Computed values

Compound	Space group	System	Functional	E_vac − EF [eV]
Zn2SnSb2	C2/m	(91-1) surface	r2SCAN+rVV10	4.92